Computed values

Calculations on ordered Hf0.5Zr0.5C (No. 123) with rev-vdW-DF2 (remark: doubtful: it includes the strain energy of another functional's geometry) yield a mixing enthalpy with respect to Fm-3m ZrC and Fm-3m HfC of 6.908 meV/atom.